Calculated properties

1. W₂CoPtSi₂ (space group No. 166): LDA density of states N(E) averaged over approximately EF ± 0.2 eV 0.815 states/eV per atom
2. Sc₃Sb₂Se (space group No. 71): GGA-PBEsol formation energy per atom -1.22 eV atom⁻¹
3. La₂ScGaO₆ (space group No. 12): HSE calculated bandgap energy 5.58 eV
4. Na2UO4 (space group Pbam), +3% shear strain between [100] and [010]: GGA-PBEsol ΔE vs. the undeformed cell 1.075 meV/atom, shearing stress 0.825 GPa
5. Ag (space group Im-3m), +1.2% uniaxial strain along [001]: SCC-DFTB (tight binding) density of states N(E) averaged over approximately EF ± 0.2 eV 0.349 states/eV per atom, ⟨vF⟩ 11.51 10⁵ m/s, ΔE vs. the undeformed cell -0.690 meV/atom, tension-positive uniaxial stress -0.508 GPa
6. TiRe₃S₄Se₄ (space group No. 156): r2SCAN+D3(BJ) formation energy per atom -0.54 eV atom⁻¹
7. orthorhombic I: PBEsol+D3(BJ) (remark: doubtful) directionally averaged hole effective mass (harmonic mean) 0.154 m_e
8. FeRh₂Al₃ (space group No. 123): GGA-PBEsol elastic stiffness constant C33 358.7 GPa, elastic stiffness constant C44 128.9 GPa, ν (Hill average) 0.253, polycrystalline longitudinal sound velocity 7.003 km s⁻¹, transverse elastic wave velocity in the polycrystal 4.029 km s⁻¹, Debye temperature (elastic) 573.4 K